crystal; symmetry; system; functional; remark; step-step repulsion strength A (energy per length A/w² at step spacing w) [meV Å]
NiAl; #221; step along [011] on the Al-terminated (100) surface, no reconstruction, monolayer-high; r²SCAN+rVV10 on rescaled PBEsol geometries; "not checked against measurements; fitted to a few narrow terraces"; 379
Ru; #194; step edge parallel to [0001] between (10-10) terraces, no reconstruction, monolayer-high; RPBE on rescaled PBEsol geometries; "not checked against measurements; not resolved from the numerical error"; 256